DFT results

compound  symmetry  case  method  result
Ca2Pt3AuGe4  P-4m2  neutral Ge vacancy (site 2 of 3), 30-atom cell, from the pure elements  DFT-r2SCAN  E_f 1.05 eV
SrNi4O8  R-3m  Ir substituting for Ni (site 1 of 2), 1 in 8  DFT-r2SCAN  DOS near EF (about ±0.4 eV) 0.436 states/eV per atom; spin polarization near EF 48.51 %; M_tot per cell 2.806 μ_B; maximum local spin moment 1.622 μ_B